Within hybrid DFT (HSE06), CuPd₃Pt₂ (P4/mmm) is found to have a volume of 14.5 Å³/atom.